First-principles data

| Crystal | Space group | Theory | Remark | Result | expt. |
|---|---|---|---|---|---|
| HgSbAsO6 | P312 | DFT (PBE) | doubtful | orientationally averaged electronic relative permittivity εr,∞ 5.299; isotropically averaged refractive index n(λ → ∞) 2.302 | - |
| yttrium oxide iodide | No. 129 | PBE+D3(BJ) | - | orientationally averaged electronic relative permittivity εr,∞ 4.919; isotropically averaged refractive index n(λ → ∞) 2.218; linear birefringence (e-ray index minus o-ray index) -0.184 | - |
| CdZrO3 | R32 | DFT (PBEsol) | - | orientationally averaged electronic relative permittivity εr,∞ 5.047; isotropically averaged refractive index n(λ → ∞) 2.247; linear birefringence (e-ray index minus o-ray index) -0.065 | - |
| TiGeO4 | Cmmm | r2SCAN+D3(BJ)-ATM | - | orientationally averaged electronic relative permittivity εr,∞ 5.380; isotropically averaged refractive index n(λ → ∞) 2.319 | - |
| NbAsO5 | P4/nmm | DFT (PBE) | - | orientationally averaged electronic relative permittivity εr,∞ 4.259 | - |
| AsTaO4 | No. 7 | DFT (PBEsol) | - | orientationally averaged electronic relative permittivity εr,∞ 5.459; isotropically averaged refractive index n(λ → ∞) 2.337 | - |
| K2Ag4Cl4IBr | No. 6 | DFT (PBEsol) | - | orientationally averaged electronic relative permittivity εr,∞ 3.530; isotropically averaged refractive index n(λ → ∞) 1.879 | - |
| YScInN3 | I4mm | DFT (PBE) | doubtful | orientationally averaged electronic relative permittivity εr,∞ 10.60 | - |
| zinc-blende cadmium monosulfide | - | DFT (PBEsol) | doubtful | orientationally averaged electronic relative permittivity εr,∞ 6.641 | electronic permittivity = 5.27 (zincblende) |
| rutile hafnium(IV) oxide | - | DFT (PBEsol) | - | orientationally averaged electronic relative permittivity εr,∞ 4.723; isotropically averaged refractive index n(λ → ∞) 2.173; linear birefringence (e-ray index minus o-ray index) 0.134 | HfO2 (phase not stated): electronic permittivity = 4 (from refractive index squared), refractive index = 1.95 (infrared) |
| Al4AsP3 | No. 215 | DFT (PBE) | - | orientationally averaged electronic relative permittivity εr,∞ 8.460; isotropically averaged refractive index n(λ → ∞) 2.909; linear birefringence (e-ray index minus o-ray index) 0.000 | - |
| MgGeO2 | No. 11 | DFT (PBE) | - | orientationally averaged electronic relative permittivity εr,∞ 4.562; isotropically averaged refractive index n(λ → ∞) 2.136 | - |
| AlInN2 (aluminum indium nitride) | No. 160 | DFT (PBEsol) | doubtful | orientationally averaged electronic relative permittivity εr,∞ 6.511; isotropically averaged refractive index n(λ → ∞) 2.552 | - |
| MgZn4S3O2 | No. 44 | DFT (PBEsol) | doubtful | orientationally averaged electronic relative permittivity εr,∞ 5.651; isotropically averaged refractive index n(λ → ∞) 2.377 | - |
| HfTi3O8 (hafnium titanium oxide) | No. 121 | DFT (PBEsol) | - | orientationally averaged electronic relative permittivity εr,∞ 7.071; isotropically averaged refractive index n(λ → ∞) 2.659; linear birefringence (e-ray index minus o-ray index) -0.340 | - |
| Y2Sc3Al2InN8 | No. 25 | DFT (PBE) | doubtful | orientationally averaged electronic relative permittivity εr,∞ 9.218; isotropically averaged refractive index n(λ → ∞) 3.036 | - |